compound	case	method	remark	mean energy of the lowest minority-spin Ti d level in the conduction band (above the valence band edge) [eV]	bottom of the lowest minority-spin Ti d level in the conduction band (above the valence band edge) [eV]	top of the lowest minority-spin Ti d level in the conduction band (above the valence band edge) [eV]	filling of the lowest minority-spin Ti d level in the conduction band [%]	share on Ti of the lowest minority-spin Ti d level in the conduction band [%]
monoclinic β-Ga2O3 (C2/m) with 4.17% of the Ga atoms replaced by Ti (1.6×10²¹ cm⁻³)	periodic supercell, dopant charge state q = 0, site next to 6 O, undoped r2SCAN cell parameters, site point group m, SOC not included	TASK on r2SCAN geometries	not checked against measurements	6.07	5.90	6.25	0.0	77
R3m InGaZnO4 with 25% of the In atoms replaced by Ti (3.1×10²¹ cm⁻³)	crystalline, Ga and Zn in distinct layers, ordered neutral dopants, lattice constants fixed at pristine r2SCAN values, SOC neglected	r2SCAN	not checked against measurements; dopant states pin the Fermi level, so the carrier count is an estimate	3.89	3.62	4.01	0.0	72